Compound & Space group & Case & Functional & Result \\
\hline
(1 0 1) CeHRuSi surface & P4/nmm, No. 129 & 10.7 Å thick film & PET-OMat-S (machine-learned potential) & surface energy per unit area 1.69 J/m^2 \\
As₂In₅NP₂ & Cm, No. 8 & point defect As_P⁰ (site 2 of 2), 30-atom supercell, referenced to the pure elements & PET-OMat-S (machine-learned potential) & E_f 0.04 eV \\